Calculated properties

At the r²SCAN+rVV10 level, substitutional bismuth on the aluminum site in In₃AlAs₄ (No. 215) (atomically ordered alloy) shows a Bader charge on Bi for defect charge state q = +2 of 0.64 e, a Bader charge on Bi for defect charge state q = +1 of 0.69 e and a Bader charge on Bi for defect charge state q = 0 of 0.74 e.